DFT results

| crystal | symmetry | method | mean atomic volume [Å3/atom] |
|---|---|---|---|
| ordered CuSn0.75Si0.25P2 | C2 | PET-MAD-S 1.6 (machine-learned potential) | 20 |
| ordered CuAl0.25Ga0.75O2 | C2/m | DFT (PBEsol) | 11 |